Calculations on ZrCp(NMe2)3 adsorbed on bare W(110) (coverage 0.88 per nm², intact) with r²SCAN+rVV10 (remark: partly dissociated, with a bond stretched by over 18%) yield a min. d(Zr–W), adsorbate Zr to surface W of 2.96 Å, a min. d(C–W), adsorbate C to surface W of 2.13 Å, a largest change in Zr–C bond distance upon adsorption of 2.023 Å and a largest change in Zr–N bond distance upon adsorption of 0.145 Å.